First-principles data

* calcium silicon nitride(1 1 0) (I4̄2d), film thickness 7.4 Å: HSE06 ionization energy 5.09 eV
* In4GaAs4Sb (I-4m2), (100) surface, 8.6 Å film: mBEEF ionization energy 4.97 eV
* SrAuAs (P-6m2), (11-20) surface, 8.9 Å film: N12-SX (remark: doubtful: this k-mesh is coarse for a metal) ionization energy 3.65 eV
* In₂SeS (P6₃mc), ultrathin sheet, thickness of 4 layers: HISS ionization energy 6.35 eV
* K₄CdBi₂(112̄0) (R3̄m), film thickness 12.2 Å: LDA ionization energy 3.23 eV
* LiScPdSn(1 1 0) (F4̄3m), film thickness 4.6 Å: r²SCAN ionization energy 2.93 eV
* dicesium cerium hexachloride(1 1 1) (Fm3̄m), film thickness 6.1 Å: HISS ionization energy 8.52 eV
* cadmium(II) telluride(1 0 0) (Pbca), film thickness 7.8 Å: PBEsol ionization energy 5.35 eV; vs experiment: CdTe (F-43m): ionisation energy = 5.7 eV
* beryllium dihydride(1 1 0) (I4̄2d), film thickness 13.9 Å: PBEsol+D3 ionization energy 7.33 eV
* ZrPt2Se5Te (Cm), sheet, 1 layer: r²SCAN+D3(BJ) (remark: doubtful) ionization energy 5.37 eV
* InGa₃Se₄ (P2/m), ultrathin sheet, thickness of 2 layers: r²SCAN+D3(BJ) ionization energy 5.72 eV
* InGeTe3 (P-31m), sheet, 1 layer: r²SCAN+D3(BJ) ionization energy 5.51 eV
* TiCrCl₆, ultrathin sheet: r²SCAN ionization energy 5.77 eV
* ThOI₂ (R3m), ultrathin sheet, 1L nanosheet: rVV10 ionization energy 5.90 eV
* CsAuTe(0 0 1) (Pmma), film thickness 21.8 Å: EV93 ionization energy 3.07 eV
* zinc dioxide(1 1 0) (Pa3̄), film thickness 5.2 Å: r²SCAN ionization energy 5.47 eV
* aluminium antimonide(1 0 1) (P4₂/mnm), film thickness 11.3 Å: HISS+SOC ionization energy 5.36 eV; vs experiment: AlSb (F-43m): ionisation energy = 5.2 eV
* HgZn₃STe₃(0 1 0) (Amm2), film thickness 12.7 Å: HSE06 ionization energy 5.68 eV
* PbSnS₂ (P2₁/c), ultrathin sheet, 1L nanosheet: HISS ionization energy 5.10 eV
* BaAs₃(0 0 1) (P2₁/c), film thickness 8.5 Å: LDA ionization energy 3.77 eV
* MgPb₄S₄Se(1 1 0) (C2/m), film thickness 11.6 Å: PBEsol ionization energy 4.68 eV
* La₂PtSe(112̄0) (P6₃/mmc), film thickness 4.1 Å: HSE06 (remark: doubtful: this k-mesh is coarse for a metal) ionization energy 3.39 eV
* Ga₃AlSeTe₅(0 1 0) (Cm), film thickness 4.1 Å: GAM ionization energy 5.29 eV
* tetragonal scheelite bismuth vanadium tetraoxide(1 0 1), film thickness 4.7 Å: HISS ionization energy 8.04 eV